Compound & Space group & Theory & Remark & Energy of mixing from LaScPt2Ge2 and PrScPt2Ge2 in the P-3m1 structure [meV/atom] \\
\hline
LaPrSc₂Pt₄Ge₄ & C2/m, #12 & SOGGA11 & doubtful: it includes the strain energy of another functional's geometry & -0.049 \\